Calculated properties

amorphous InGaZnO4 with 6.9 OH per nm², C atom (bonded to 2 H, C and In; one of 3 alike) of intact adsorbed InEt3, coverage 0.86 per nm² / PBEsol ΔSCF on r2SCAN+rVV10 geometries (remark: not checked against measurements; one small patch, and a learned potential made the glass; the surface is metastable, as it has a lower form) / core-level C 1s binding-energy shift (relative to C bonded to 2 H, C and In in gaseous InEt3) -1.24 eV
hydroxylated α-Al2O3(0001), with 15.3 bridging OH per nm², C atom (bonded to 3 H and C; one of 2 alike) of intact adsorbed ZnEt2, coverage 0.73 per nm² / HSE06 ΔSCF on r2SCAN+rVV10 geometries (remark: not checked against measurements) / core-level C 1s binding-energy shift (relative to C bonded to 3 H and C in gaseous ZnEt2) -1.47 eV
hydroxyl-covered monoclinic ZrO₂(-111) with a bridging OH density of 4.5 × 10¹⁴ cm⁻², C atom (in C6H5S; bonded to 2 C and S) of reacted PhSH (split into C6H5S (on Zr) and H (on O)), coverage 0.75 per nm² / PBEsol ΔSCF on r2SCAN+rVV10 geometries (remark: not checked against measurements; other products may be lower) / core-level C 1s binding-energy shift (relative to C bonded to 2 C and S in gaseous PhSH) -1.65 eV
amorphous SiO2 with 4.1 OH per nm², C atom (in C12H34N4Zr; bonded to 3 H and N; one of 4 alike) of reacted Zr(NEtMe)4 (turned into C12H34N4Zr (with H2 from the slab, on O)), coverage 0.69 per nm² / HSE06 ΔSCF on r2SCAN+rVV10 geometries (remark: not checked against measurements; one small patch, and a learned potential made the glass; the surface is metastable, as it has a lower form; other products may be lower) / C 1s binding energy shift relative to C bonded to 3 H and N in gas-phase TEMAZ 0.62 eV
Ir(111)-(2×2)-O (θ = 1/4, fcc sites), C atom (in CF; bonded to F, and to O and Ir of the surface) of reacted CF2 (split into CF (on Ir and O) and F (on Ir)), coverage 0.98 per nm² / RPBE ΔSCF on r2SCAN+rVV10 geometries (remark: not checked against measurements; other products may be lower) / EB(C 1s) + Φ(adsorbate-free surface) − EB(C 1s of C bonded to 2 F in gas-phase CF₂) -5.34 eV
cubic diamond (carbon), substitutional Ir impurity (Ir_{C}), charge -1, atom: C with 3 C at 1.50 Å and 1 Ir at 1.84 Å, 1.8 Å from the defect / HSE06 ΔSCF on r2SCAN geometries (remark: such values missed their lab check) / C 1s core-level shift relative to the perfect crystal -3.49 eV
bare (0001)-oriented ruthenium surface, C atom (bonded to 3 H and N; one of 6 alike) of intact adsorbed Al(NMe2)3, coverage 0.99 per nm² / r2SCAN ΔSCF on r2SCAN+rVV10 geometries (remark: not checked against measurements) / core-level C 1s binding-energy shift (relative to C bonded to 3 H and N in gaseous Al(NMe2)3, after adding the adsorbate-free surface's work function) -0.55 eV / initial-state part of the C 1s shift (relative to C bonded to 3 H and N in gaseous Al(NMe2)3, after adding the adsorbate-free surface's work function) 1.84 eV / final-state (screening) part of the C 1s shift (relative to C bonded to 3 H and N in gaseous Al(NMe2)3, after adding the adsorbate-free surface's work function) -2.39 eV
hydroxylated monoclinic HfO2(-111), with 2.3 terminal OH and 2.3 bridging OH per nm², C atom (in C8H8O2Ru; bonded to 2 H and 2 C; one of 2 alike) of the adsorbed product of the step Ru(chd)(CO)3 → Ru(chd)(CO)2* + CO (chd = 1,3-cyclohexadiene), coverage 0.76 per nm² / HSE06 ΔSCF on r2SCAN+rVV10 geometries (remark: not checked against measurements; the product may have lower forms) / core-level C 1s binding-energy shift (relative to C bonded to 2 H and 2 C in gaseous Ru(chd)(CO)3) -0.85 eV
(110) surface of molybdenum with a 2×1 superstructure of oxygen in threefold hollows at half-monolayer coverage, C atom (bonded to 3 H and C; 3.8 Å above the adsorbate-free surface's top heavy atom) of intact adsorbed acetylacetone (enol), coverage 0.89 per nm² / PBEsol ΔSCF on r2SCAN+rVV10 geometries (remark: not checked against measurements; at best metastable, as a reacted form is lower; the hole is probably overscreened in this small cell) / core-level C 1s binding-energy shift (relative to C bonded to 3 H and C in gaseous Hacac, 1.49 Å from its heavy neighbour, after adding the adsorbate-free surface's work function) -0.47 eV
TiN(111), with a full layer of O in the places of the next N, and H on one O in three, C atom (bonded to 3 H and C; one of 3 alike) of intact adsorbed GaEt3, coverage 1.08 per nm² / r2SCAN ΔSCF on r2SCAN+rVV10 geometries (remark: not checked against measurements; an idealized termination; the hole is probably overscreened in this small cell) / C 1s core-electron binding energy shift (ΔCEBE) from C bonded to 3 H and C in an isolated GaEt3 molecule, with the adsorbate-free slab's work function added -1.88 eV / final-state (screening) part of the C 1s shift (relative to C bonded to 3 H and C in gaseous GaEt3, after adding the adsorbate-free surface's work function) -1.29 eV
clean RuAl(110) slab, C atom (in C10H9Ru; bonded to 2 C and Ru, and to Ru of the surface) of reacted RuCp2 (split into C10H9Ru (on Al and Ru) and H (on Ru)), coverage 1.00 per nm² / r2SCAN ΔSCF on r2SCAN+rVV10 geometries (remark: not checked against measurements; other products may be lower) / C 1s CLS (reference: C bonded to H, 2 C and Ru in RuCp2 gas, adsorbate-free surface WF added) -0.90 eV / initial-state part of the C 1s shift (relative to C bonded to H, 2 C and Ru in gaseous RuCp2, after adding the adsorbate-free surface's work function) 1.81 eV / final-state (screening) part of the C 1s shift (relative to C bonded to H, 2 C and Ru in gaseous RuCp2, after adding the adsorbate-free surface's work function) -2.71 eV
hydroxylated cubic bixbyite In₂O₃(111) (3.4 bridging OH/nm²), C atom (in C9H24HfN3; bonded to 3 H and N; C-N 1.46 Å; one of 2 alike) of the adsorbed product of the step O-H* + Hf(NEtMe)4 → O-Hf(NEtMe)3* + HNEtMe, coverage 0.56 per nm² / PBEsol ΔSCF on r2SCAN+rVV10 geometries (remark: not checked against measurements; the product may have lower forms) / XPS chemical shift of C 1s referenced to C bonded to 3 H and one N in TEMAHf vapor -0.90 eV
SiO₂/4H-SiC (polar faces, model 3), C atom (bonded to 1 F at 1.43 Å and 3 Si at 1.89 Å; bonded to the added F; 0.8 Å into the 4H-SiC from the interface at the C face (000-1) of 4H-SiC) at a C dangling bond (backed by three Si) with added F (charge 0; at the interface at the C face (000-1) of 4H-SiC) in a stack / HSE06 ΔSCF (remark: atoms' shifts narrowly missed their lab check; one small model of the interface) / C 1s BE shift vs. the same atom without the defect 1.81 eV
bare Si(100) slab with p(2×2) dimer buckling, C atom (bonded to H and 2 C; one of 3 alike) of intact adsorbed aniline, coverage 0.85 per nm² / HSE06 ΔSCF on r2SCAN+rVV10 geometries (remark: not checked against measurements; less sure, as electrons probably drifted into a level that the hole pulls down) / core-level C 1s binding-energy shift (relative to C bonded to H and 2 C in gaseous aniline, 1.39 and 1.39 Å from its heavy neighbours) -0.53 eV
bare (110)-oriented tungsten surface, C atom (bonded to H and 2 C, and to W of the surface; C-C 1.43 to 1.47 Å, C-surface W 2.20 Å; one of 3 alike) of intact adsorbed benzene, coverage 0.88 per nm² / PBEsol ΔSCF on r2SCAN+rVV10 geometries (remark: not checked against measurements) / core-level C 1s binding-energy shift (relative to C bonded to H and 2 C in gaseous C6H6, after adding the adsorbate-free surface's work function) -1.52 eV